First-principles data

| Formula | Space group | Case | Functional | Remark | Result | experimental value |
|---|---|---|---|---|---|---|
| cubic GaN | - | - | optB88-vdW | - | lattice parameter along the a axis 4.543 angstrom | a = 4.52 Å (3C, 298 K) |
| alpha-Sb2Te3 | - | - | vdW-DF2 | - | stiffness matrix element C33 21.0 GPa; stiffness matrix element C44 10.3 GPa; stiffness matrix element C66 20.0 GPa | - |
| siderite (FeCO3) | R-3c, no. 167 | - | revTPSS, Reuss's bound, as under hydrostatic pressure | - | bulk modulus B0 114 GPa | bulk modulus 117 GPa |
| tetragonal zircon BiVO4 | I41/amd | - | r2SCANh | - | stiffness matrix element C33 298 GPa; stiffness matrix element C44 39.4 GPa; stiffness matrix element C66 9.8 GPa | - |
| HfRh3 | Pm-3m | - | revTPSS | - | total magnetic moment per atom 0.0 Bohr magnetons per atom | - |
| zincblende GaAs | F-43m, no. 216 | - | HSE06 | - | long-wavelength transverse optical (TO) phonon frequency 268 1/cm | zone-centre TO phonon 8.06 THz (cubic) |
| CsTmZnTe3 | Cmcm | - | HSEsol | - | formation energy from the elements -1.3 eV/atom | - |
| hcp Mg | - | - | vdW-DF-cx | the same as without the splitting, since it has no polar mode | ω_max(Γ) with LO-TO splitting 245 1/cm | - |
| rocksalt PbSe | - | - | rev-vdW-DF2 | - | bulk modulus B0 51 GPa | bulk modulus 48.5 GPa |
| Cs2ZnSn3Se8 | P212121, no. 19 | using the r2SCAN-rVV10 relaxed structure | r2SCANh | - | computed minimum direct energy gap 2.07 eV | band gap 2.12 eV (orthorhombic) |
| O3-LiVO2 | - | - | PBE0 | - | spin magnetic moment of V 1.49 μ_B | - |
| KInSe2 | C2/c, no. 15 | - | PBEsol | - | lattice parameter along the a axis 11.429 angstrom; unit-cell parameter b 11.441 angstrom; cell parameter along the c axis 15.652 angstrom; unit cell parameter beta 100.04 deg | - |